Simulation summary

Task: estimate the r²SCAN molecular dynamics result for the recoil ejection of HfCl from the surface of monoclinic HfO2(-111), initially bare, with O replaced by 2 Cl at 0.8 per nm² (outward-normal kick to the whole HfCl group incl. shared ligands, 6 Hf-O and 1 Cl-Hf bonds to the surface, Hf 2.45 Å below the highest atom, 1.31 nm² cell, 0 K, one trajectory, 19.76 eV recoil, departing fragment = kicked atoms plus ligands that stayed on them, minus any that broke away).
Answer: upward displacement of the departing fragment at t = 288.62 fs 6.53 Å